## TiTaAl4 (Cmcm, No. 63), neutral N interstitial defect (N(i)), 36-atom cell
LDA results
density of electronic states g(E) within roughly 0.4 eV on either side of the Fermi level: 0.466 states/eV per atom